| formula | symmetry | functional | result |
|---|---|---|---|
| Ni2CuAl | I-4m2 | LDA (VWN) | density of states within about 0.2 eV of the Fermi level 0.509 states/eV per atom; mean Fermi velocity 4.814 10⁵ m/s |
| potassium rubidium bismuth sulfide (KRbBi2S4) | No. 5 | HSE06 | calculated band gap 2.43 eV |
| Ga3B2P5 | No. 44 | PET-MAD-S 1.6+D3(BJ) (machine-learned potential) | shear modulus (Hill average) 79.39 GPa; Young's modulus (Hill average) 192.0 GPa; Poisson's ratio (Hill average) 0.209; Vickers hardness (empirical estimate) 11.99 GPa; longitudinal speed of sound in a polycrystal 7.378 km/s; transverse speed of sound in a polycrystal 4.473 km/s |
| Ag2HgCl2Br2 | No. 5 | PBEsol | calculated smallest direct gap 1.117 eV |